Simulation summary

MgZn5O6 [P31m], F_O defect (site 2 of 3), site fraction 1/18 by DFT-PBEsol => substitution energy 0.20 eV
beryllium phosphide [Ia-3], Al_Be defect, site fraction 1/24 by DFT (LDA) (remark: doubtful: it includes the strain energy of another functional's geometry) => substitution energy 1.16 eV
PdNi2 [I4/mmm], Zn substituting for Ni, 1 in 18 by SevenNet-l3i5 (machine-learned potential) => substitution energy -0.87 eV
cubic strontium chloride, Ca_Sr defect, site fraction 1/16 by DFT-PBE => substitution energy 0.59 eV
Cd2SSe [P4/nmm], As_S defect, site fraction 1/8 by rVV10 => substitution energy 2.00 eV
ZrTi3O8 [C222], As_O defect (site 2 of 3), site fraction 1/24 by SevenNet-0 (machine-learned potential) => substitution energy 6.57 eV
Zr4Ti4N5 [P-4m2], V substituting for Ti (site 1 of 2), 1 in 8 by MACE-MPA-0 (machine-learned potential) => substitution energy 1.03 eV
MgZnSn2O6 [R3], Al_Sn defect (site 2 of 2), site fraction 1/8 by DFT-PBE (remark: doubtful) => substitution energy -1.38 eV
IrCu6Al [P4/mmm], Au_Ir defect, site fraction 1/4 by DFT-PBE => substitution energy -0.32 eV
nickel disilicide [Fm-3m], As_Si defect, site fraction 1/16 by WC (remark: doubtful: it includes the strain energy of another functional's geometry) => substitution energy 0.86 eV
dolomite-type MgCdC2O6 [R-3], Ca_Mg defect, site fraction 1/4 by SevenNet-0 (machine-learned potential) => substitution energy -0.85 eV
C14 CaMg2, La_Ca defect, site fraction 1/12 by DFT-PBEsol (remark: doubtful) => substitution energy 0.02 eV
Rb3CuO2 [P2_1/c], Cs_Rb defect (site 2 of 3), site fraction 1/12 by MACE-MPA-0 (machine-learned potential) => substitution energy 0.04 eV
orthorhombic tridymite (silicon dioxide) [C222_1], Ga_Si defect, site fraction 1/12 by PET-OMat-S (machine-learned potential) => substitution energy 4.94 eV
GeBi2Te4 [R-3m], I substituting for Te (3-fold site), 1 in 16 by DFT (LDA) (remark: doubtful: it includes the strain energy of another functional's geometry) => substitution energy -0.14 eV
D023 hafnium trialuminide, Sc_Hf defect, site fraction 1/10 by MACE-MPA-0 (machine-learned potential) => substitution energy -0.16 eV
Mo4SSe7 [P3m1], As_Se defect (site 3 of 7), site fraction 1/21 by DFT (LDA) (remark: doubtful: it includes the strain energy of another functional's geometry) => substitution energy 1.42 eV
Nb6AsP5 [Cm], Ti substituting for Nb (site 4 of 6), 1 in 18 by DFT-PBEsol (remark: doubtful: it includes the strain energy of another functional's geometry) => substitution energy -0.20 eV
LuScSi2O7 [C2], N_O defect (site 3 of 4), site fraction 1/21 by RPBE (remark: doubtful: it includes the strain energy of another functional's geometry) => substitution energy 4.66 eV
InGaSe2, Pb_In defect in a sheet, site fraction 1/9 by r2SCAN+rVV10 (remark: doubtful: it includes the strain energy of another functional's geometry) => substitution energy 1.63 eV
periclase (magnesia), Bi_Mg defect, site fraction 1/16 by DFT-PBEsol => substitution energy 8.73 eV
NbWTe4 [P-6m2], I_Te defect (next to 3 W), site fraction 1/16 by rev-vdW-DF2 => substitution energy 0.23 eV
GaAl3O6 [R-3], Pb_Ga defect, site fraction 1/4 by PBE+D3 (remark: doubtful: it includes the strain energy of another functional's geometry) => substitution energy 5.11 eV
ZrSiC2 [R3m], Hf_Zr defect, site fraction 1/7 by DFT-PBEsol (remark: doubtful) => substitution energy -0.22 eV